Simulation summary

beryllium zinc tin arsenide BeZnSn$_{2}$As$_{4}$ (space group I$\bar{4}$), valence-band holes by HSE06 + spin-orbit coupling => peak τ-scaled power factor σS²/τ at 300 K under the constraint abs(S) ≥ 100 μV K⁻¹ 5.8 ×10¹⁰ W/(m K² s), peak τ-scaled power factor σS²/τ at 600 K under the constraint abs(S) ≥ 100 μV K⁻¹ 24 ×10¹⁰ W/(m K² s), peak τ-scaled power factor σS²/τ at 900 K under the constraint abs(S) ≥ 100 μV K⁻¹ 55 ×10¹⁰ W/(m K² s)
Al$_{4}$As$_{2}$O$_{9}$ (space group Pbam), valence-band holes by r²SCAN + spin-orbit coupling => maximum PF/τ at 300 K 16 ×10¹⁰ W/(m K² s), maximum PF/τ at 600 K 29 ×10¹⁰ W/(m K² s), maximum PF/τ at 900 K 32 ×10¹⁰ W/(m K² s)
Ag2InGaTe4 (space group I-4), holes by HSE06 + spin-orbit coupling => maximum PF/τ at 300 K 5.3 ×10¹⁰ W/(m K² s), maximum PF/τ at 600 K 16 ×10¹⁰ W/(m K² s), maximum PF/τ at 900 K 30 ×10¹⁰ W/(m K² s)
SrSi$_{7}$P$_{10}$ (space group P1), valence-band holes by r²SCAN + spin-orbit coupling (remark: The undoped crystal's own electrons and holes change the coefficient by 10 μV/K or more up to 10¹⁹ per cm³ at 900 K, and the second set's often at heavier doping and lower temperature too. Those values hang on the gap, and on giving electrons and holes the same relaxation time. r2SCAN usually makes a gap too narrow. HSE06 gives these bands a gap of 1.36 eV) => maximum PF/τ at 300 K 9.2 ×10¹⁰ W/(m K² s), maximum PF/τ at 600 K 14 ×10¹⁰ W/(m K² s), maximum PF/τ at 900 K 15 ×10¹⁰ W/(m K² s)
bismuth diselenide (BiSe$_{2}$) (space group C2/m), electron carriers by HSE06 + spin-orbit coupling => peak τ-scaled power factor σS²/τ at 300 K under the constraint abs(S) ≥ 100 μV K⁻¹ 2.9 ×10¹⁰ W/(m K² s)
platinum diselenide (PtSe$_{2}$) (space group R$\bar{3}$m), valence-band holes by r²SCAN + spin-orbit coupling (remark: The undoped crystal's own electrons and holes change the coefficient by 10 μV/K or more up to 10¹⁹ per cm³ at 300 K, up to 10²⁰ at 600 K and up to 10²⁰ at 900 K, and the second set's often at heavier doping and lower temperature too. Those values, of which some even have their sign reversed, hang on the gap, and on giving electrons and holes the same relaxation time. r2SCAN usually makes a gap too narrow. HSE06 gives these bands a gap of 0.46 eV) => maximum PF/τ at 300 K 8.1 ×10¹⁰ W/(m K² s), maximum PF/τ at 600 K 20 ×10¹⁰ W/(m K² s), maximum PF/τ at 900 K 25 ×10¹⁰ W/(m K² s)
MgZnSnSe4 (space group I-4), electrons by r²SCAN + spin-orbit coupling => peak τ-scaled power factor σS²/τ at 300 K under the constraint abs(S) ≥ 100 μV K⁻¹ 1.8 ×10¹⁰ W/(m K² s), peak τ-scaled power factor σS²/τ at 600 K under the constraint abs(S) ≥ 100 μV K⁻¹ 5.2 ×10¹⁰ W/(m K² s), peak τ-scaled power factor σS²/τ at 900 K under the constraint abs(S) ≥ 100 μV K⁻¹ 24 ×10¹⁰ W/(m K² s)
Mg3N2 (space group R-3c), electrons by r²SCAN + spin-orbit coupling => maximum PF/τ at 300 K 1.9 ×10¹⁰ W/(m K² s), maximum PF/τ at 600 K 5.2 ×10¹⁰ W/(m K² s), maximum PF/τ at 900 K 9.3 ×10¹⁰ W/(m K² s)
KAs$_{4}$O$_{6}$Br (space group P6/mmm), valence-band holes by HSE06 + spin-orbit coupling => maximum PF/τ at 300 K 16 ×10¹⁰ W/(m K² s), maximum PF/τ at 600 K 32 ×10¹⁰ W/(m K² s), maximum PF/τ at 900 K 39 ×10¹⁰ W/(m K² s)
DyAsS (space group Pnma), valence-band holes by r²SCAN + spin-orbit coupling (remark: The undoped crystal's own electrons and holes change the coefficient by 10 μV/K or more up to 10¹⁹ per cm³ at 300 K, up to 10¹⁹ at 600 K and up to 10²⁰ at 900 K, and the second set's often at heavier doping and lower temperature too. Those values, of which some even have their sign reversed, hang on the gap, and on giving electrons and holes the same relaxation time. r2SCAN usually makes a gap too narrow. In the DFT code and without spin-orbit coupling, HSE06 gives these bands a gap of 0.03 eV) => maximum PF/τ at 300 K 23 ×10¹⁰ W/(m K² s), maximum PF/τ at 600 K 56 ×10¹⁰ W/(m K² s), maximum PF/τ at 900 K 79 ×10¹⁰ W/(m K² s)
RbZn$_{4}$(BO$_{3}$)$_{3}$ (space group P2/c), valence-band holes by HSE06 + spin-orbit coupling => maximum PF/τ at 300 K 15 ×10¹⁰ W/(m K² s), maximum PF/τ at 600 K 19 ×10¹⁰ W/(m K² s), maximum PF/τ at 900 K 18 ×10¹⁰ W/(m K² s)
barium scandium sulfide Ba$_{3}$Sc$_{2}$S$_{6}$ (space group I4/mmm), valence-band holes by HSE06 + spin-orbit coupling => maximum PF/τ at 300 K 4.8 ×10¹⁰ W/(m K² s), maximum PF/τ at 600 K 11 ×10¹⁰ W/(m K² s), maximum PF/τ at 900 K 20 ×10¹⁰ W/(m K² s)
Li2TeO3 (space group C2/c), electrons by r²SCAN + spin-orbit coupling => maximum PF/τ at 300 K 8.3 ×10¹⁰ W/(m K² s), maximum PF/τ at 600 K 13 ×10¹⁰ W/(m K² s), maximum PF/τ at 900 K 16 ×10¹⁰ W/(m K² s)
Hf$_{3}$SiO$_{8}$ (space group I$\bar{4}$2m), electron carriers by HSE06 + spin-orbit coupling => maximum PF/τ at 300 K 16 ×10¹⁰ W/(m K² s), maximum PF/τ at 600 K 35 ×10¹⁰ W/(m K² s), maximum PF/τ at 900 K 41 ×10¹⁰ W/(m K² s)
ZnC4N2H4I2 (space group P21/m), holes by HSE06 + spin-orbit coupling => maximum PF/τ at 300 K 10 ×10¹⁰ W/(m K² s), maximum PF/τ at 600 K 13 ×10¹⁰ W/(m K² s), maximum PF/τ at 900 K 12 ×10¹⁰ W/(m K² s)
TeSe$_{2}$O$_{6}$ (space group P2$_{1}$/c), electron carriers by HSE06 + spin-orbit coupling => peak τ-scaled power factor σS²/τ at 300 K under the constraint abs(S) ≥ 100 μV K⁻¹ 4.1 ×10¹⁰ W/(m K² s)